{"formula": "Ir(acac)(CO)2 adsorbed on Ir(111) precovered with 6.2 CH3 per nm²", "case": "1.61 nm² cell, acac: acetylacetonate", "xc": "r2SCAN+rVV10//rev-vdW-DF2", "remark": "the same calculation in rev-vdW-DF2 missed its lab check on clean surfaces", "adsorption energy (negative values indicate binding) [eV]": -2.36, "shift in adsorption energy vs. the clean surface (positive if weaker) [eV]": 1.21}
{"formula": "acetic acid adsorbed on amorphous HfO2 with 6.7 OH per nm²", "case": "0.84 intact molecules per nm²", "xc": "RPA@PBEsol//r2SCAN+rVV10", "remark": "not checked against measurements; one small patch, and a learned potential made the glass", "E_ads (negative for stable adsorption) [eV]": -1.08}
{"formula": "EtI adsorbed on bare Co(0001)", "case": "coverage 1.19 per nm², intact", "xc": "rev-vdW-DF2", "remark": "the same calculation in r2SCAN+rVV10 missed its lab check; at best metastable, as a reacted form is lower in r2SCAN+rVV10", "E_ads (negative for stable adsorption) [eV]": -1.06}
{"formula": "Ti(NMe2)4 adsorbed on Si(111), with one H on each top Si atom", "case": "0.87 intact molecules per nm²", "xc": "r2SCAN+rVV10", "remark": "not checked against measurements", "E_ads (negative for stable adsorption) [eV]": -0.53}
{"formula": "GaCl3 adsorbed on hydroxylated β-Ga2O3(010) with 5.8 terminal OH and 5.8 bridging OH per nm²", "case": "0.73 intact molecules per nm²", "xc": "ωB97M-V//r2SCAN+rVV10", "remark": "not checked against measurements; counts from the monomer, though the vapour can be largely dimers", "E_ads (negative for stable adsorption) [eV]": -1.93}
{"formula": "(3-aminopropyl)triethoxysilane adsorbed on β-Si3N4(0001) with 6.0 F and 6.0 NH per nm²", "case": "0.67 intact molecules per nm²", "xc": "RPBE-D3//r2SCAN+rVV10", "remark": "not checked against measurements", "E_ads (negative for stable adsorption) [eV]": -0.87}
{"formula": "SiCl4/Cl-covered GaN(0001), 3 Cl per 4 top Ga", "case": "0.95 intact molecules per nm²", "xc": "r2SCAN+rVV10", "remark": "not checked against measurements; the slab has an unscreened polarization field; a bond of the surface opens", "E_ads (negative for stable adsorption) [eV]": -0.35}
{"formula": "RuO4 on amorphous SiO2 with 4.1 OH/nm²", "case": "0.69 intact molecules per nm²", "xc": "r2SCAN+rVV10", "remark": "this method missed its lab check; one small patch, and a learned potential made the glass; the surface is metastable, as it has a lower form", "E_ads (negative for stable adsorption) [eV]": -0.64}